DFT results

| Crystal | Case | Theory | Remark | Result |
|---|---|---|---|---|
| bare Ru(0001) | RuO4 adsorbed on a full inhibitor layer of benzenethiol (bound by PhSH → C6H5* + S* + ½ H2; 1.9 per nm²), 1.57 nm² cell, gas at 10 Pa | transition-state theory on optB88-vdW//r2SCAN+rVV10 | not checked against measurements; the inhibitors move aside, over an unknown barrier; with estimated vibrations | log10 of the equilibrium fractional coverage by the intact molecule, ignoring reactions (250 °C) 0.0 |
| non-crystalline Al2O3 with 7.2 surface OH groups per square nanometer | WCl5 adsorbed on a full inhibitor layer of aniline (bound by aniline + OH* → C6H6N* + H2O; 4.5 per nm²), 1.11 nm² cell, gas at 10 Pa | transition-state theory on optB88-vdW//r2SCAN+rVV10 | not checked against measurements; one patch of a glass that a learned potential made; the slab has a lower form; with estimated vibrations | log10 of the equilibrium fractional coverage by the intact molecule, ignoring reactions (400 °C) -9.3 |
| bare tungsten(110) | WCl5 adsorbed on a full inhibitor layer of acetic acid (bound by AcOH → C2H3O2* + ½ H2; 7.4 per nm²), less one molecule per cell,, 1.48 nm² cell, gas at 10 Pa | transition-state theory on rev-vdW-DF2//r2SCAN+rVV10 | not checked against measurements; each molecule is taken to wait as the bound ion; the adsorbed precursor is ionized, so this holds only at about one per cell; with estimated vibrations | log10 of the equilibrium fractional coverage by the intact molecule, ignoring reactions (400 °C) -4.7 |
| bare Cu(111) | pyridine adsorbed, 0.88 nm² cell, gas at 10 Pa | transition-state theory on rev-vdW-DF2//r2SCAN+rVV10 | this method missed its lab check on desorption | log10 of the equilibrium fractional coverage by the intact molecule, ignoring reactions (250 °C) -5.6 |
| bare TiN(100) slab | bis(tert-butylimido)bis(dimethylamido)molybdenum adsorbed on a full inhibitor layer of butanal (bound by butanal → C4H7O* + ½ H2; 5.6 per nm²), 1.78 nm² cell, gas at 10 Pa | transition-state theory on rev-vdW-DF2//r2SCAN+rVV10 | not checked against measurements; its electronic state is in doubt; with estimated vibrations | log10 of the equilibrium fractional coverage by the intact molecule, ignoring reactions (250 °C) -11.0 |
| non-crystalline SiO2 with 4.1 surface OH groups per square nanometer | trichloro(cyclopentadienyl)hafnium adsorbed on a full inhibitor layer of acetic acid (bound by AcOH + OH* → C2H3O2* + H2O; 3.4 per nm²), less one molecule per cell,, 1.45 nm² cell, gas at 10 Pa | transition-state theory on r2SCAN+rVV10 | not checked against measurements; one patch of a glass that a learned potential made; the slab has a lower form; with estimated vibrations | log10 of the equilibrium fractional coverage by the intact molecule, ignoring reactions (250 °C) -5.1 |
| bare Mo(110) | Mo(CO)6 adsorbed on a full inhibitor layer of trimethylamine (bound by NMe3 → C3H8N* + ½ H2; 3.3 per nm²), 1.54 nm² cell, gas at 10 Pa | transition-state theory on r2SCAN+rVV10 | not checked against measurements; it binds more strongly between the inhibitors; with estimated vibrations | log10 of the equilibrium fractional coverage by the intact molecule, ignoring reactions (250 °C) -8.5 |
| amorphous HfO2 with 6.7 OH per nm² | methoxo(methyl)bis(methylcyclopentadienyl)hafnium adsorbed on a full inhibitor layer of acetic acid (bound by AcOH + OH* → C2H3O2* + H2O; 6.7 per nm²), 1.19 nm² cell, gas at 10 Pa | transition-state theory on optB88-vdW//r2SCAN+rVV10 | not checked against measurements; one patch of a glass that a learned potential made; with estimated vibrations | log10 of the equilibrium fractional coverage by the intact molecule, ignoring reactions (250 °C) -4.7 |
| β-Si3N4(0001) with surface group densities of 6.0 nm⁻² (OH) and 6.0 nm⁻² (NH) | pyridine adsorbed, 1.50 nm² cell, gas at 10 Pa | transition-state theory on rev-vdW-DF2//r2SCAN+rVV10 | not checked against measurements; the slab has a lower form | log10 of the equilibrium fractional coverage by the intact molecule, ignoring reactions (250 °C) -5.4 |
| amorphous Ta2O5 with 4.7 OH per nm² | tetrakis(tert-butoxo)hafnium adsorbed, 1.27 nm² cell, gas at 10 Pa | transition-state theory on HSE06-D3(BJ)//r2SCAN+rVV10 | not checked against measurements; crowded by its periodic images; one patch of a glass that a learned potential made; the slab has a lower form | log10 of the equilibrium fractional coverage by the intact molecule, ignoring reactions (250 °C) 0.0 |